C20H20CoN6O10 (P-1) / r2SCAN+rVV10 shifted to the HSE06 gap / principal refractive index at 589 nm (29° from b): 1.59 / n (λ = 589 nm, E at 43° to a): 1.83 / 589 nm refractive index for polarization 40° off the c-axis: 2.06
Nd2MoTe3O12 (Pnma, No. 62) / r2SCAN+rVV10 shifted to the HSE06 gap / refractive index along the a axis at 589 nm: 2.06 / refractive index at 589 nm for light polarized along b: 2.21 / refractive index nc at 589 nm: 2.14
SrInAsO (P63mc) / r2SCAN shifted to the HSE06 gap / n(E ⊥ c) at 589 nm: 3.19 / refractive index nc at 589 nm: 2.50
SrZnOTe (Pnma, No. 62) / r2SCAN shifted to the HSE06 gap / refractive index along the a axis at 589 nm: 2.36 / refractive index at 589 nm for light polarized along b: 2.56 / refractive index nc at 589 nm: 2.36
GdCu2O4 (C2/c) / r2SCAN shifted to the HSE06 gap / 589 nm refractive index for polarization 56° off the c-axis: 3.19 / n (λ = 589 nm, E at 12° to a): 3.72 / refractive index at 589 nm for light polarized along b: 4.25
ZnSnSb2 (I-42d) / r2SCAN+rVV10 shifted to the HSE06 gap / n(E ⊥ c) at 589 nm: 4.08 / refractive index nc at 589 nm: 3.75
In2TeS2 (I4_1md, No. 109) / r2SCAN+rVV10 shifted to the HSE06 gap / n(E ⊥ c) at 589 nm: 2.60 / refractive index nc at 589 nm: 2.66
ytterbium(II) bromide (Pbcn, No. 60) / r2SCAN+rVV10 shifted to the HSE06 gap / refractive index along the a axis at 589 nm: 1.89 / refractive index at 589 nm for light polarized along b: 1.91 / refractive index nc at 589 nm: 1.93
Hf2(PO4)2(SO4) (Cc, No. 9) / r2SCAN shifted to the HSE06 gap / n (λ = 589 nm, E at 51° to a): 1.63 / refractive index at 589 nm for light polarized along b: 1.64 / 589 nm refractive index for polarization 16° off the c-axis: 1.64
AgAlTeS (Cc) / r2SCAN+rVV10 shifted to the HSE06 gap / refractive index nc at 589 nm: 2.66 / refractive index at 589 nm for light polarized along b: 2.75 / refractive index along a* (λ = 589 nm): 2.78
Cu2Te2O5Br2 (P-4, No. 81) / r2SCAN shifted to the HSE06 gap / n(E ⊥ c) at 589 nm: 2.14 / refractive index nc at 589 nm: 2.29
CaSn2O5 (P-1, No. 2) / r2SCAN shifted to the HSE06 gap / 589 nm refractive index for polarization 24° off the c-axis: 1.92 / principal refractive index at 589 nm (15° from b): 1.95 / n (λ = 589 nm, E at 16° to a): 1.96
C15H22O2 (P2_1, No. 4) / r2SCAN+rVV10 shifted to the HSE06 gap / n (λ = 589 nm, E at 49° to a): 1.58 / refractive index at 589 nm for light polarized along b: 1.69 / 589 nm refractive index for polarization 30° off the c-axis: 1.70
LiICl6 (C2/m, No. 12) / r2SCAN+rVV10 shifted to the HSE06 gap / refractive index at 589 nm for light polarized along b: 2.53 / refractive index at 589 nm nearly parallel to a*: 2.56 / 589 nm refractive index for polarization 3° off the c-axis: 2.60
Cd2CoO4 (P2_1/c, No. 14) / r2SCAN+U shifted to the HSE06 gap / refractive index at 589 nm for light polarized along b: 2.97 / 589 nm refractive index for polarization 42° off the c-axis: 2.98 / n (λ = 589 nm, E at 42° to a): 3.12
MnCmGe2O7 (Cmme, No. 67) / r2SCAN+U shifted to the HSE06 gap / refractive index along the a axis at 589 nm: 1.95 / refractive index at 589 nm for light polarized along b: 2.06 / refractive index nc at 589 nm: 2.04
Cs2Al2As2O7 (Imm2) / r2SCAN shifted to the HSE06 gap / refractive index along the a axis at 589 nm: 1.73 / refractive index at 589 nm for light polarized along b: 1.68 / refractive index nc at 589 nm: 1.73
Ho3(SeO3)4F (P6_3mc, No. 186) / r2SCAN shifted to the HSE06 gap / n(E ⊥ c) at 589 nm: 1.81 / refractive index nc at 589 nm: 1.80
Er2Te4SO14 (P-1, No. 2) / r2SCAN shifted to the HSE06 gap / principal refractive index at 589 nm (18° from b): 1.94 / 589 nm refractive index for polarization 41° off the c-axis: 2.02 / n (λ = 589 nm, E at 19° to a): 2.06
copper(I) tetrabromoaluminate (P-42c, No. 112) / r2SCAN+rVV10 shifted to the HSE06 gap / n(E ⊥ c) at 589 nm: 1.89 / refractive index nc at 589 nm: 1.90
BiSc2NpO8 (Cmmm, No. 65) / r2SCAN shifted to the HSE06 gap / refractive index along the a axis at 589 nm: 2.26 / refractive index at 589 nm for light polarized along b: 0.00 / refractive index nc at 589 nm: 2.86
LiBaCeTe3 (Cmcm, No. 63) / r2SCAN+rVV10 shifted to the HSE06 gap / refractive index along the a axis at 589 nm: 2.66 / refractive index at 589 nm for light polarized along b: 2.57 / refractive index nc at 589 nm: 2.61
RbLiMoCl6 (C2, No. 5) / r2SCAN+U+rVV10 shifted to the HSE06 gap / n (λ = 589 nm, E at 37° to a): 1.82 / refractive index at 589 nm for light polarized along b: 1.88 / 589 nm refractive index for polarization 38° off the c-axis: 1.97
Cs3CeSc2S6 (C2/m, No. 12) / r2SCAN+rVV10 shifted to the HSE06 gap / refractive index at 589 nm normal to the ab plane: 2.10 / refractive index along the a axis at 589 nm: 2.18 / refractive index at 589 nm for light polarized along b: 2.19